crystal, system, theory, remark, result
B* on Si/Ti-terminated TiSi(210), "axes b < c < a, 1.0 B atoms/nm², most stable site", rev-vdW-DF2, this method missed its lab check on pure metals, adsorption energy for BH3(g) + * → B* + 3/2 H2(g) (negative if exothermic) 0.47 eV
one CO2 molecule on free-standing monolayer h-BN with a triangular 16-atom hole (ten B and six N) whose 12 rim atoms are replaced by O, "side-asymmetric relaxed defect, upper side defined by convention", RPBE-D3(0) on r²SCAN+rVV10 geometries, r2SCAN+rVV10 missed its lab check on the few such cases measured, "adsorption energy (in its physisorption well on the way in from above, negative if bound) -0.222 eV"
clean GaAs(001)-c(4×4)α, "reaction GaCl(g) → GaCl* (adsorption of a growth species), 1.28 nm² cell", HSE06-D3(BJ)//r²SCAN+rVV10, not checked against measurements; a bond of the slab itself opens, Ead (< 0 for a bound adsorbate) -1.55 eV
atomic N adsorbate on the Nb(110) slab, "1.6 N/nm², most stable site", BEEF-vdW on rescaled rev-vdW-DF2 geometries, the same calculation in rev-vdW-DF2 missed its lab check on pure metals, adsorption energy for NH3(g) + * → N* + 3/2 H2(g) (negative if exothermic) -1.64 eV
clean Si(111)-2×2 adatom surface, "reaction InCH3(g) → InCH3* (adsorption of a growth species), 1.54 nm² slab cell", RPBE//r²SCAN+rVV10, not checked against measurements; includes a rearrangement of the surface, Ead (< 0 for a bound adsorbate) -1.21 eV
clean (110) surface of InSb, "reaction InCH3(g) → InCH3* (adsorption of a growth species), 1.80 nm² slab cell", rev-vdW-DF2//r²SCAN+rVV10, not checked against measurements, Ead (< 0 for a bound adsorbate) -1.41 eV
clean InAs(111)B-2×2, "reaction GaCl(g) → GaCl* (adsorption of a growth species), 1.92 nm² cell", HSE06-D3(BJ)//r²SCAN+rVV10, not checked against measurements; a bond of the slab itself opens, Ead (< 0 for a bound adsorbate) -1.07 eV
c(4×4)β reconstruction of clean AlAs(001), "reaction GaCH3(g) → GaCH3* (adsorption of a growth species), periodic cell with a 1.28 nm² cross section", rev-vdW-DF2//r²SCAN+rVV10, not checked against measurements; a bond of the slab itself opens, "adsorption energy, E_ads < 0 for a bound state -1.74 eV"
atomic H on the Al-terminated NiAl(100) surface, "1.5 H atoms/nm², most stable site", BEEF-vdW on rescaled rev-vdW-DF2 geometries, the same calculation in rev-vdW-DF2 missed its lab check on pure metals; the clean slab may be magnetic, hydrogen adsorption energy E_ads referenced to gas-phase 1/2 H2 (negative values are exothermic) -0.49 eV
one Ne atom on free-standing monolayer 1H-MoS2 with a vacancy of one Mo and three of its S neighbours (cut from the upper face), -, HSE06-D3(BJ) on r²SCAN+rVV10 geometries, "r2SCAN+rVV10 missed its lab check on the few such cases measured; the defect has reconstructed, with an atom moved to another site", "physisorption energy on the upper side, negative if bound -0.071 eV; adsorption energy (in its physisorption well on the way out below, negative if bound) -0.069 eV"